DFT results

When an Ag-on-Cu substitution (Ag_Cu) in WPt6Cu (space group P4/mmm) (sublattice concentration 1/4) is calculated with DFT-PBEsol, the substitutional energy is 0.4 eV.

When the (110) surface of B2 ZrCo (space group Pm-3m) (13.3 Å film) is calculated with MVS (remark: not the ground state), the workfunction is 3.9 eV.

We ran DFT-HSE06 on a (100)-oriented HfVO4 surface (space group Pmmm) (film thickness 7.7 Å) (remark: doubtful: it includes the strain energy of another functional's geometry) and found that its surface energy γ is 1.7 J/m².

When LaAgOSe (space group P4/nmm) is calculated with DFT-HSE06, the calculated Eg is 2.2 eV.